At the r2SCAN+rVV10 level, a Cl atom (in Cl3Si; bonded to Si; one of 3 alike) of the adsorbed product of the step Si-H* + SiCl4 → Si-SiCl3* + HCl on H/Si(100)-(2×1) (1 ML, one H per dimer atom) (θ = 0.85 nm⁻²) (remark: the product may have lower forms) shows a bond distance R(Cl–Si) of 2.05 Å and a z − z(top heavy atom of the adsorbate-free surface) of 3.2 Å.